Simulation summary

Task: estimate the r2SCAN0 result for YSc2F9 (P-3m1) (remark: doubtful: it includes the strain energy of another functional's geometry).
Answer: mixing energy relative to ScF3 and YF3 in the Pm-3m structure 0.279 meV atom⁻¹